{"compound": "SrAg₂Al₃", "space_group": "#191", "method": "LDA", "density of states N(E) averaged over approximately EF ± 0.2 eV [states/eV per atom]": 0.291}
{"compound": "La2Pd2PBiO2", "space_group": "P4mm", "method": "mBEEF", "density of states N(E) averaged over approximately EF ± 0.2 eV [states/eV per atom]": 0.480}
{"compound": "NbMo2Si6", "space_group": "C222", "system": "+2% biaxial strain in the (001) plane, other dimensions held", "method": "PBEsol", "density of states N(E) averaged over approximately EF ± 0.2 eV [states/eV per atom]": 0.288, "strain energy per atom [meV/atom]": 15.70, "average of the two in-plane principal stresses (tension taken as positive) [GPa]": 8.733}
{"compound": "SrMg₂PtGa", "space_group": "#107", "method": "PBEsol", "density of states N(E) averaged over approximately EF ± 0.2 eV [states/eV per atom]": 0.523, "polarization-averaged intraband plasma energy [eV]": 5.432, "basal-plane Drude plasma energy ħω_p [eV]": 5.237, "Drude plasma energy ħω_p along the c axis [eV]": 5.802, "(ρλ)_avg over directions [10⁻¹⁶ Ω m²]": 12.27, "basal-plane ρλ [10⁻¹⁶ Ω m²]": 12.43}